monoclinic Ni5Rh4Cu in C2/m
functional: DFT-r2SCAN
states at the Fermi level per eV per atom of its element (Ni 3d): 1.09
states at the Fermi level per eV per atom of its element (Rh 4d): 0.97
states at the Fermi level per eV per atom of its element (Cu 3d): 0.30

monoclinic Ba8Au2Sb in Cm
functional: DFT-r2SCAN
electrons per atom (filled shells, Sb 5p): 5.0
band centre from the Fermi level (filled shells, Sb 5p): -2.14 eV

monoclinic SrMgB2O5 in P2_1/c
functional: DFT-r2SCAN
quadrupole coupling size (Mg): 8.74 MHz
highest NQR line (Mg): 2.50 MHz

Y6PdAg5 in Cmmm
functional: DFT-r2SCAN
mean Bader charge (Y): 1.60 e
mean Bader charge (Pd): -1.93 e
mean Bader charge (Ag): -1.53 e

Mg3Ni2Ga3 in Cmcm
functional: DFT-r2SCAN
nearest neighbours (Ni–Ga): 2.34 Å
nearest neighbours (Mg–Ni): 2.75 Å
nearest neighbours (Mg–Ga): 2.81 Å

cubic Mn2NiSi in F-43m
functional: DFT-r2SCAN
absorption of a small sphere in water (400 to 700 nm): 12 μm²/μm³
absorption of a small sphere in water (700 to 1350 nm): 6.4 μm²/μm³

KSn2Cl5 in I4/mcm
functional: r2SCAN+rVV10 shifted to the HSE06 gap
refractive index at 589 nm (across c): 2.19
refractive index at 589 nm (along c): 2.09

orthorhombic Sr2Pt2Cu in Immm
functional: DFT-r2SCAN
reflectance (450 nm): 40 %
reflectance (550 nm): 43 %
reflectance (633 nm): 43 %
reflectance (650 nm): 44 %

monoclinic Sc2Cr3Ge4 in P2_1/c
functional: DFT-r2SCAN
mean Bader charge (Sc): 1.52 e
mean Bader charge (Cr): 0.65 e
mean Bader charge (Ge): -1.25 e

monoclinic BaMgS2 in P2_1/c
functional: r2SCAN+rVV10
electrons per atom (filled shells, Ba 5p): 6.0
band centre from the valence band top (filled shells, Ba 5p): -12.19 eV
electrons per atom (filled shells, S 3p): 5.4
band centre from the valence band top (filled shells, S 3p): -1.92 eV

Ca2Au5Ge2 in P4/mmm
functional: DFT-r2SCAN
states at the Fermi level per eV per atom of its element (Ca 3d): 0.23
states at the Fermi level per eV per atom of its element (Au 5d): 0.062
states at the Fermi level per eV per atom of its element (Ge 4s): 0.047
states at the Fermi level per eV per atom of its element (Ge 4p): 0.26

orthorhombic CsLu2F7 in Cmmm
functional: DFT-r2SCAN
volume: 17 Å³ per atom

C20H15Br2NO in P-1
functional: r2SCAN+rVV10
electron mass (at 3° from [1−10]): 2.7 m_e
electron mass (at 10° from [11−1]): 12 m_e
electron mass (at 5° from [111]): 18 m_e

orthorhombic CsPbCrF6 in Imma
functional: r2SCAN+U
electron mass (along a): 0.78 m_e

Co2GaAl in P4/mmm
functional: DFT-r2SCAN
states at the Fermi level per eV per atom of its element (Co 3d): 0.30
states at the Fermi level per eV per atom of its element (Ga 4s): 0.005
states at the Fermi level per eV per atom of its element (Ga 4p): 0.079
states at the Fermi level per eV per atom of its element (Al 3p): 0.089

hexagonal CaNi2Rh3 in P6/mmm
functional: DFT-r2SCAN
field gradient Vzz (Ca): 1.35 ×10²¹ V/m²
field gradient's asymmetry (Ca): 0.00
quadrupole coupling size (Ca): 1.33 MHz
highest NQR line (Ca): 0.286 MHz
field gradient Vzz (Ni): 1.30 ×10²¹ V/m²
field gradient's asymmetry (Ni): 0.00